DFT results

PBEsol gives the (110) surface of orthorhombic MoReS₂Te₂ (space group Imm2, #44) (5.0 Å film) an E_surf of 0.63 J/m2. PBEsol predicts that a neutral Ir monovacancy (next to 1 Fe, 7 Ir and 4 Ru) in orthorhombic RuFeIr₄ (space group Pmmm, #47) (36-atom cell) (remark: doubtful) has a total magnetization of the cell of 12.19 Bohr magnetons. r2SCAN0 predicts that P substituting for S (site 2 of 4) in trigonal SnBi₄S₇ (space group P3̄m1, #164) (1 in 21) has a calculated occupied-unoccupied gap of 1.036 eV, a total magnetization of the cell of 1 Bohr magnetons and a largest local spin magnetic moment μ_spin of 0.216 Bohr magnetons. SevenNet-0 (machine-learned potential) gives orthorhombic Y₂BiSbO₈ (space group Cmmm, #65) an average volume per atom of 14.4 Å³/atom.